DFT results

Formula	Space group	Theory	Result
Ca2AcSbO6	Pc	r²SCAN	hole mass (at 5° from a) 3.7 m_e; hole mass (along b) 4.6 m_e; hole mass (at 5° from the normal to the ab plane) 9.4 m_e
tetradymite (Bi14Te13S8)	R-3	r2SCAN+rVV10	hole mass (in the ab plane) 0.36 m_e; hole mass (along c) 0.41 m_e
C15H11N3O6	P-1	r2SCAN+rVV10	hole mass (along c) 8.3 m_e; hole mass (at 5° from a) 41 m_e
Yb2Te5O13	P-1	r2SCAN+rVV10	hole mass (at 10° from [101]) 2.1 m_e; hole mass (at 18° from b) 5.2 m_e; hole mass (at 24° from the normal to the bc plane) 8.6 m_e